Calculated properties

HSE06 + SOC run on hafnium dioxide (HfO2) in Pbca, orthorhombic, conduction electrons finished: Seebeck coefficient at 900 K (doping 1e+18 per cm³) = -706 μV/K, Seebeck coefficient at 900 K (doping 1e+19 per cm³) = -508 μV/K, Seebeck coefficient at 900 K (doping 1e+20 per cm³) = -313 μV/K, Seebeck coefficient at 900 K (doping 1e+21 per cm³) = -140 μV/K
r2SCAN + SOC run on lead tetraborate (PbB4O7) in Pmn2_1, orthorhombic, positive charge carriers (holes) finished: Seebeck coefficient at 900 K (doping 1e+18 per cm³) = 748 μV/K, Seebeck coefficient at 900 K (doping 1e+19 per cm³) = 549 μV/K, Seebeck coefficient at 900 K (doping 1e+20 per cm³) = 354 μV/K, Seebeck coefficient at 900 K (doping 1e+21 per cm³) = 176 μV/K
HSE06 + SOC run on BaZnOTe in P6_3mc, hexagonal, positive charge carriers (holes) finished: Seebeck coefficient at 900 K (doping 1e+18 per cm³) = 580 μV/K, Seebeck coefficient at 900 K (doping 1e+19 per cm³) = 382 μV/K, Seebeck coefficient at 900 K (doping 1e+20 per cm³) = 193 μV/K, Seebeck coefficient at 900 K (doping 1e+21 per cm³) = 68 μV/K
HSE06 + SOC run on SnGeS3 in P2_1/c, monoclinic, positive charge carriers (holes) finished: Seebeck coefficient at 900 K (doping 1e+18 per cm³) = 620 μV/K, Seebeck coefficient at 900 K (doping 1e+19 per cm³) = 422 μV/K, Seebeck coefficient at 900 K (doping 1e+20 per cm³) = 234 μV/K, Seebeck coefficient at 900 K (doping 1e+21 per cm³) = 95 μV/K
HSE06 + SOC run on lanthanum copper oxyselenide (LaCuOSe) in P4/nmm, tetragonal, positive charge carriers (holes) finished: Seebeck coefficient at 900 K (doping 1e+18 per cm³) = 680 μV/K, Seebeck coefficient at 900 K (doping 1e+19 per cm³) = 482 μV/K, Seebeck coefficient at 900 K (doping 1e+20 per cm³) = 290 μV/K, Seebeck coefficient at 900 K (doping 1e+21 per cm³) = 126 μV/K
r2SCAN + SOC run on elpasolite-type (NH4)2NaGaF6, positive charge carriers (holes) (remark: The holes are so heavy that they may hop rather than move in bands, which the calculation assumes) finished: Seebeck coefficient at 900 K (doping 1e+18 per cm³) = 916 μV/K, Seebeck coefficient at 900 K (doping 1e+19 per cm³) = 718 μV/K, Seebeck coefficient at 900 K (doping 1e+20 per cm³) = 520 μV/K, Seebeck coefficient at 900 K (doping 1e+21 per cm³) = 321 μV/K
HSE06 + SOC run on calcium silver sulfide (CaAg2S2) in P-3m1, trigonal, positive charge carriers (holes) finished: Seebeck coefficient at 900 K (doping 1e+18 per cm³) = 754 μV/K, Seebeck coefficient at 900 K (doping 1e+19 per cm³) = 556 μV/K, Seebeck coefficient at 900 K (doping 1e+20 per cm³) = 359 μV/K, Seebeck coefficient at 900 K (doping 1e+21 per cm³) = 174 μV/K
HSE06 hybrid DFT run on intermetallic PrAgPb in P6_3mc, hexagonal, positive charge carriers (holes) finished: Seebeck coefficient at 900 K (doping 1e+18 per cm³) = -28 μV/K, Seebeck coefficient at 900 K (doping 1e+19 per cm³) = -28 μV/K, Seebeck coefficient at 900 K (doping 1e+20 per cm³) = -22 μV/K, Seebeck coefficient at 900 K (doping 1e+21 per cm³) = 30 μV/K
HSE06 + SOC run on copper molybdenum selenide (Cu2MoSe4) in I-42m, tetragonal, positive charge carriers (holes) finished: Seebeck coefficient at 900 K (doping 1e+18 per cm³) = 713 μV/K, Seebeck coefficient at 900 K (doping 1e+19 per cm³) = 516 μV/K, Seebeck coefficient at 900 K (doping 1e+20 per cm³) = 323 μV/K, Seebeck coefficient at 900 K (doping 1e+21 per cm³) = 155 μV/K
r2SCAN + SOC run on Ag3TiF7 in R3m, electrons finished: Seebeck coefficient at 900 K (doping 1e+18 per cm³) = -594 μV/K, Seebeck coefficient at 900 K (doping 1e+19 per cm³) = -396 μV/K, Seebeck coefficient at 900 K (doping 1e+20 per cm³) = -206 μV/K, Seebeck coefficient at 900 K (doping 1e+21 per cm³) = -63 μV/K
r2SCAN + SOC run on ordered Hf0.5Ti0.5O2 in I-4m2, tetragonal, positive charge carriers (holes) finished: Seebeck coefficient at 900 K (doping 1e+18 per cm³) = 832 μV/K, Seebeck coefficient at 900 K (doping 1e+19 per cm³) = 634 μV/K, Seebeck coefficient at 900 K (doping 1e+20 per cm³) = 436 μV/K, Seebeck coefficient at 900 K (doping 1e+21 per cm³) = 245 μV/K
r2SCAN + SOC run on Ga2GeO5 in Cmcm, orthorhombic, conduction electrons finished: Seebeck coefficient at 900 K (doping 1e+18 per cm³) = -474 μV/K, Seebeck coefficient at 900 K (doping 1e+19 per cm³) = -280 μV/K, Seebeck coefficient at 900 K (doping 1e+20 per cm³) = -112 μV/K
HSE06 + SOC run on Mg(ClO3)2·2H2O in P2_1/c, monoclinic, positive charge carriers (holes) finished: Seebeck coefficient at 900 K (doping 1e+18 per cm³) = 835 μV/K, Seebeck coefficient at 900 K (doping 1e+19 per cm³) = 636 μV/K, Seebeck coefficient at 900 K (doping 1e+20 per cm³) = 438 μV/K, Seebeck coefficient at 900 K (doping 1e+21 per cm³) = 242 μV/K
r2SCAN + SOC run on LiB2N2H11 in P2_1/c, monoclinic, conduction electrons finished: Seebeck coefficient at 900 K (doping 1e+18 per cm³) = -750 μV/K, Seebeck coefficient at 900 K (doping 1e+19 per cm³) = -552 μV/K, Seebeck coefficient at 900 K (doping 1e+20 per cm³) = -354 μV/K, Seebeck coefficient at 900 K (doping 1e+21 per cm³) = -160 μV/K
r2SCAN + SOC run on aluminum vanadium oxide (AlV3O9) in C2/c, monoclinic, conduction electrons (remark: The electrons are so heavy that they may hop rather than move in bands, which the calculation assumes) finished: Seebeck coefficient at 900 K (doping 1e+18 per cm³) = -789 μV/K, Seebeck coefficient at 900 K (doping 1e+19 per cm³) = -590 μV/K, Seebeck coefficient at 900 K (doping 1e+20 per cm³) = -392 μV/K, Seebeck coefficient at 900 K (doping 1e+21 per cm³) = -194 μV/K
r2SCAN + SOC run on potassium hexafluorotitanate(IV) (K2TiF6) in P-3m1, trigonal, conduction electrons (remark: The electrons are so heavy that they may hop rather than move in bands, which the calculation assumes) finished: Seebeck coefficient at 900 K (doping 1e+18 per cm³) = -921 μV/K, Seebeck coefficient at 900 K (doping 1e+19 per cm³) = -723 μV/K, Seebeck coefficient at 900 K (doping 1e+20 per cm³) = -524 μV/K, Seebeck coefficient at 900 K (doping 1e+21 per cm³) = -324 μV/K